At the DFT (r2SCAN) level, Hf6RhAl2 [#189] shows a Bader volume averaged over Hf sites of 18.2 Å3, a Bader volume averaged over Rh sites of 24.4 Å3 and a Bader volume averaged over Al sites of 22.9 Å3.